ordered Ga0.5Al0.5As0.5Sb0.5 in P3m1, trigonal by LDA => minimum optical phonon frequency ω_min at the Γ point (imaginary modes negative) 53.21 cm^-1
FeSi-type RuSi in P213, cubic by PBEsol => minimum optical phonon frequency ω_min at the Γ point (imaginary modes negative) 162.7 cm^-1
scandium indium aluminum oxide ScInAl2O6 in R3, rhombohedral by PBEsol => minimum optical phonon frequency ω_min at the Γ point (imaginary modes negative) 170.0 cm^-1, average ε_∞ 4.214, orientationally averaged refractive index in the long-wavelength limit 2.053, linear birefringence (e-ray index minus o-ray index) -0.071
gallium selenide GaSe, free-standing 2D crystal, biaxial in-plane strain ε = +2.25% by PBEsol+D3 => minimum optical phonon frequency ω_min at the Γ point (imaginary modes negative) 54.40 cm^-1
CuAu-ordered InCuS2, uniaxial [100] strain of -1% by PBEsol => minimum optical phonon frequency ω_min at the Γ point (imaginary modes negative) 59.44 cm^-1
Ti-Pd-Hg compound TiPd2Hg in Fm-3m, cubic by PBEsol => minimum optical phonon frequency ω_min at the Γ point (imaginary modes negative) 115.0 cm^-1
dhcp Pd in P63/mmc, hexagonal by MEAM (force field) => minimum optical phonon frequency ω_min at the Γ point (imaginary modes negative) 62.03 cm^-1
Si2N2O in Cmc21, at 16 GPa by LDA => minimum optical phonon frequency ω_min at the Γ point (imaginary modes negative) 215.4 cm^-1
CaH2O2, free-standing 2D crystal, biaxial in-plane strain ε = +3% by PBE => minimum optical phonon frequency ω_min at the Γ point (imaginary modes negative) 219.2 cm^-1
molybdenum telluride MoTe2, free-standing 2D crystal, biaxial in-plane strain ε = +1.2% by r2SCAN => minimum optical phonon frequency ω_min at the Γ point (imaginary modes negative) 116.3 cm^-1
matlockite-type BaFCl in P4/nmm, tetragonal by r2SCAN+D3(BJ) => minimum optical phonon frequency ω_min at the Γ point (imaginary modes negative) 82.67 cm^-1, average ε_∞ 2.835, orientationally averaged refractive index in the long-wavelength limit 1.684, linear birefringence (e-ray index minus o-ray index) -0.012 [experimental value: refractive index 1.64 (tetragonal, single value)]
Al3AsSb2 in Imm2, orthorhombic by PET-MAD-S 1.6 (machine-learned potential) => minimum optical phonon frequency ω_min at the Γ point (imaginary modes negative) 67.67 cm^-1